First-principles data

Task: estimate the r²SCAN result for the (111) Ca2NbO6Y surface [P2_1/c, #14].
Answer: γ_surf 1.21 J/m²

Task: estimate the r²SCAN result for the (10-11) Cu3LaS3 surface [R-3, #148].
Answer: γ_surf 0.48 J/m²

Task: estimate the r²SCAN result for the (031) surface of Mn2Ni5Ge [Pbam].
Answer: γ_surf 1.97 J/m²

Task: estimate the r²SCAN result for the (021) Ge5Rh3Sc2 surface [C2/c, #15].
Answer: γ_surf 1.13 J/m²

Task: estimate the r²SCAN result for the (110) Ba4Si23 surface [Pm-3n, #223] (remark: perhaps lowered by a distortion).
Answer: γ_surf 0.50 J/m²

Task: estimate the r²SCAN result for the (102) surface of chalcopyrite CuInSe2 [I-42d].
Answer: γ_surf 0.46 J/m²

Q: What does r²SCAN give for the (010) Ga2GeN4Zn surface [Pmn2_1, #31]?
A: The γ_surf is 1.82 J/m².

Q: What does r²SCAN give for the (10-14) surface of YVNi2Sn2 [R3m] (no spin) (remark: may be polar)?
A: The γ_surf is 1.58 J/m².

Q: What does r²SCAN give for the (100) surface of LaCoGe3 [I4mm] (no spin)?
A: The γ_surf is 1.05 J/m².

Q: What does r²SCAN give for the (101) OsTe2Th3 surface [Pnma, #62]?
A: The γ_surf is 0.64 J/m².

Task: estimate the r²SCAN result for the (120) AgNOSn surface [Pmc2_1, #26] (remark: may be polar).
Answer: γ_surf 0.59 J/m²

Q: What does r²SCAN give for the (011) Br6PbPd surface [C2/c, #15]?
A: The γ_surf is 0.11 J/m².

Q: What does r2SCAN+D4 give for the (0001) surface of AuGeTe [P-3m1]?
A: The γ_surf is 0.23 J/m².

Task: estimate the r²SCAN result for the (010) surface of LiScGeO4 [Pnma].
Answer: γ_surf 1.06 J/m²

Q: What does r²SCAN give for the (20-21) Al6BFe10 surface [P-31m, #162] (remark: perhaps lowered by a distortion)?
A: The γ_surf is 1.95 J/m².

Task: estimate the r²SCAN result for the (001) surface of La4O4S3 [Amm2].
Answer: γ_surf 0.88 J/m²